Compound; Symmetry; Case; Method; Remark; Result
HfTi3O8; Cm, monoclinic; ε_biax = -0.5% in the (100) plane; GGA-PBE; -; "E_strained − E_unstrained 0.598 meV per atom; ⟨σ∥⟩ (tension positive) -1.294 GPa"
tetramanganese nitride (Mn4N); Pm-3m, cubic; ε_biax = -1.2% in the (111) plane; GGA-PBE; doubtful: it includes the strain energy of another functional's geometry; E_strained − E_unstrained 16.35 meV per atom
GeSiO4; P2_1/c, monoclinic; uniaxial strain ε = -0.5% along [100]; rigid-ion Morse (force field); -; "E_strained − E_unstrained 0.237 meV per atom; tension-positive uniaxial stress -1.813 GPa"
gadolinium monosulfide (GdS); Fm-3m, cubic; ε_biax = +1.5% in the (11-20) plane; SevenNet-0 (machine-learned potential); -; "E_strained − E_unstrained 3.807 meV per atom; ⟨σ∥⟩ (tension positive) 1.825 GPa"
PtSi4; P4/nbm, tetragonal; -4.5% axial strain along [100] at fixed cross-section; GGA-PBE; doubtful; E_strained − E_unstrained 20.39 meV per atom
β-Ga2O3; C2/m; +2% uniaxial strain along [010]; PET-OMat-S+D3(BJ) (machine-learned potential); -; "E_strained − E_unstrained 3.319 meV per atom; tension-positive uniaxial stress 4.804 GPa"
10H-silicon carbide; P3m1, trigonal; uniaxial strain ε = +2% along [0001]; SevenNet-0 (machine-learned potential); -; "E_strained − E_unstrained 5.000 meV per atom; tension-positive uniaxial stress 7.615 GPa"
SnWO5; Pm, monoclinic; ε_biax = +0.75% in the (001) plane; SevenNet-0 (machine-learned potential); -; "E_strained − E_unstrained 1.021 meV per atom; ⟨σ∥⟩ (tension positive) 1.597 GPa"
Ga3AlAs4; P3m1, trigonal; uniaxial strain ε = -0.75% along [0001]; GGA-PBE; -; "E_strained − E_unstrained 0.565 meV per atom; tension-positive uniaxial stress -1.006 GPa"
Ge2STe; Cm, monoclinic; +2.4% axial strain along [100] at fixed cross-section; rev-vdW-DF2; -; "E_strained − E_unstrained 2.010 meV per atom; tension-positive uniaxial stress 1.008 GPa"
MnFeNi; P3m1, trigonal; -2.25% axial strain along [0001] at fixed cross-section; MEAM (force field); -; "E_strained − E_unstrained 5.176 meV per atom; tension-positive uniaxial stress -6.446 GPa"
TiNbVN3; Imm2, orthorhombic; uniaxial strain ε = +1.5% along [100]; SevenNet-l3i5 (machine-learned potential); -; "E_strained − E_unstrained 1.824 meV per atom; tension-positive uniaxial stress 3.971 GPa"
IrCu7; P4/mmm, tetragonal; uniaxial strain ε = +0.75% along [110]; SevenNet-l3i5 (machine-learned potential); -; "E_strained − E_unstrained 0.254 meV per atom; tension-positive uniaxial stress 0.864 GPa"
Ba2SrTi3O9; P4mm, tetragonal; (100) in-plane biaxial strain of +3%, no out-of-plane cell relaxation; MACE-MPA-0 (machine-learned potential); -; "E_strained − E_unstrained 16.66 meV per atom; ⟨σ∥⟩ (tension positive) 6.166 GPa"
AlBNSb; Cm, monoclinic; uniaxial strain ε = -1.5% along [010]; SevenNet-0 (machine-learned potential); -; "E_strained − E_unstrained 1.556 meV per atom; tension-positive uniaxial stress -2.021 GPa"
zinc sulfide (ZnS); P3m1, trigonal; uniaxial strain ε = -3.6% along [0001]; SevenNet-0 (machine-learned potential); -; "E_strained − E_unstrained 8.478 meV per atom; tension-positive uniaxial stress -3.630 GPa"